At the DFT (r2SCAN) level, Ba2Au2Zn15 in R-3m shows a ħω_p of 4.19 eV, a root-mean-square Fermi velocity of 5.55 ×10⁵ m/s, a ρλ of 16.9 ×10⁻¹⁶ Ω m², an ωp,min of 3.82 eV, an ωp,max of 4.84 eV and a ρ × λ (best axis) of 13.0 ×10⁻¹⁶ Ω m².
At the DFT (r2SCAN) level, W2Mo in P-3m1 shows a DOS at the Fermi level of 0.44 per eV per atom.